[DFT (PBEsol)] NiAl (nickel monoaluminide) [Pm-3m, no. 221], Ir randomly substituted for Ni, c = 2.8/100 per lattice site, or 6% relative to Ni sites only: density = 6.53 g/cm³, volume change from the perfect crystal with as many sites (uncertain by 0.5 points or more) = 1.5 %